Calculated properties

According to r2SCAN+rVV10, a single Bi atom adsorbed on monolayer MoSe$_{2}$ has a shortest adatom–Se bond length at the global-minimum site of 3.53 angstrom, a z$_{ad}$ − z$_{top}$(clean) at the lowest-energy site of 2.97 angstrom, a Bader charge at the most stable site of 0.12 e and an unsigned Hirshfeld spin moment of the adatom in its ground-state adsorption site of 2.53 μB.